ZrNb4N6 (P6322), no spin by r2SCAN → mass per unit volume 7.23 g/cc, E_coh per atom 6.92 eV/atom, N(EF) 0.036 per eV per atom
Ta2VO7 (P21/c) by r2SCAN+U+rVV10 → mass per unit volume 6.73 g/cc, formation energy ΔEcp relative to the most competing phases 21 meV per atom
La2SnO4 (C2/c) by r2SCAN+rVV10 → mass per unit volume 5.98 g/cc, formation energy ΔEcp relative to the most competing phases 36 meV per atom, E_coh per atom 6.43 eV/atom
ZnAlPO (P1) by r2SCAN+rVV10 → mass per unit volume 3.56 g/cc, formation energy ΔEcp relative to the most competing phases 114 meV per atom, E_coh per atom 4.47 eV/atom
tetragonal InTe by r2SCAN+rVV10 → mass per unit volume 6.28 g/cc, formation energy ΔEcp relative to the most competing phases 67 meV per atom, E_coh per atom 2.95 eV/atom, N(EF) 0.02 per eV per atom [experiment: density 6.29 g/cm³ (tetragonal)]
ScAsO4 (I41md) by r2SCAN → mass per unit volume 4.79 g/cc, formation energy ΔEcp relative to the most competing phases 182 meV per atom, E_coh per atom 5.33 eV/atom
CaGePN3 (Pna21) by r2SCAN → mass per unit volume 3.96 g/cc, E_coh per atom 4.77 eV/atom
BaBiCuF7 (P21/c) by r2SCAN → mass per unit volume 6.33 g/cc, formation energy ΔEcp relative to the most competing phases 11 meV per atom, E_coh per atom 4.30 eV/atom
ScNbFe3Ni (R3m) by revTPSS → mass per unit volume 7.76 g/cc, N(EF) 0.86 per eV per atom
CoGaSe3 (P21) by r2SCAN+rVV10 → mass per unit volume 5.44 g/cc, formation energy ΔEcp relative to the most competing phases 90 meV per atom, E_coh per atom 3.66 eV/atom
AlHf2O3 (P-1) by r2SCAN → mass per unit volume 9.11 g/cc
Pd3C2 (C2/m) by r2SCAN → mass per unit volume 8.93 g/cc, formation energy ΔEcp relative to the most competing phases 73 meV per atom, E_coh per atom 5.43 eV/atom, N(EF) 0.23 per eV per atom